Calculated properties

the short-circuited Ru(0001)/Pca2_1-ZrO$_2$(111)/Ru(0001) heterostructure (6 cation planes thick, hcp Ru strained to fit the film, abrupt single-domain model, polarization counted from cubic fluorite, with 1/2 N added for each outermost cation at its top interface, polarized toward the top interface, planes counted from the interface that the polarization points away from) was studied in r2SCAN+rVV10 (remark: not checked against measurements), where its local cation–anion polar displacement normal to the interface at cation plane 1 equals 0.18 Å, its local cation–anion polar displacement normal to the interface at cation plane 2 equals 0.20 Å, its local cation–anion polar displacement normal to the interface at cation plane 3 equals 0.20 Å, its local cation–anion polar displacement normal to the interface at cation plane 4 equals 0.19 Å, its local cation–anion polar displacement normal to the interface at cation plane 5 equals 0.20 Å and its local cation–anion polar displacement normal to the interface at cation plane 6 equals 0.24 Å.

(0001)-oriented wurtzite Al$_{0.67}$Sc$_{0.33}$N between shorted (110)-oriented molybdenum electrodes (8 cation planes thick, ordered alloy with zigzag chains of the rarer cation, at -1% biaxial strain, bcc Mo strained to fit the film, abrupt single-domain model, planes counted from the interface that the polarization points away from) was studied in r2SCAN+rVV10 (remark: not checked against measurements; the electrode is strained by up to 5.3%), where its local cation–anion polar displacement normal to the interface at cation plane 1 equals 0.55 Å, its local cation–anion polar displacement normal to the interface at cation plane 2 equals 0.52 Å, its local cation–anion polar displacement normal to the interface at cation plane 3 equals 0.53 Å, its local cation–anion polar displacement normal to the interface at cation plane 4 equals 0.53 Å, its local cation–anion polar displacement normal to the interface at cation plane 5 equals 0.52 Å and its local cation–anion polar displacement normal to the interface at cation plane 6 equals 0.52 Å.

Within r2SCAN+rVV10, a short-circuited TiN(111)/Al$_{0.67}$Sc$_{0.33}$N(0001)/TiN(111) capacitor with a wurtzite film and Ti-terminated electrodes (8 cation planes thick, ordered alloy with zigzag chains of the rarer cation, rock-salt TiN strained to fit the film, abrupt single-domain model, with Sc in place of all the outermost cations at its top interface, polarized away from the top interface, planes counted from the interface that the polarization points away from) (remark: not checked against measurements; the electrode is strained by up to 5.6%) is found to have a local cation–anion polar displacement normal to the interface at cation plane 1 of 1.00 Å, a local cation–anion polar displacement normal to the interface at cation plane 2 of 0.69 Å, a local cation–anion polar displacement normal to the interface at cation plane 3 of 0.57 Å, a local cation–anion polar displacement normal to the interface at cation plane 4 of 0.57 Å, a local cation–anion polar displacement normal to the interface at cation plane 5 of 0.57 Å and a local cation–anion polar displacement normal to the interface at cation plane 6 of 0.57 Å.

Within r2SCAN+rVV10, a shorted capacitor of tetragonal (P4mm) PbTiO3 (001) between Cu(001) electrodes (16 cation planes thick, ending in TiO2 below and PbO above, fcc Cu strained to fit the film, abrupt single-domain model, polarized toward the top interface, reached by spontaneous reversal from the opposite polarity, planes counted from the interface that the polarization points away from) (remark: not checked against measurements; the electrode is strained by up to 8.7%) is found to have a local cation–anion polar displacement normal to the interface at cation plane 1 of 0.33 Å, a local cation–anion polar displacement normal to the interface at cation plane 2 of 0.35 Å, a local cation–anion polar displacement normal to the interface at cation plane 3 of 0.30 Å, a local cation–anion polar displacement normal to the interface at cation plane 4 of 0.38 Å, a local cation–anion polar displacement normal to the interface at cation plane 5 of 0.29 Å and a local cation–anion polar displacement normal to the interface at cation plane 6 of 0.39 Å.